Simulation summary

1. Ge, S–vacancy pair (S_Ge–Vac_Ge), at the measured lattice, charge +1, spin 1/2, about Cs symmetry, nucleus: Ge with 4 Ge at 2.44 to 2.48 Å, 2.48 Å from the atom with the most spin, mean of 2 alike: DD-PBE0 on HSE06 geometries (remark: probably depends on the cell's size; sensitive to the k-mesh; rough, as it's sensitive to the k-mesh; the isotropic part lacks core polarization) a_iso(⁷³Ge) -7.04 MHz, ⁷³Ge dipolar hyperfine constant T (A∥ = a_iso + 2T) -2.14 MHz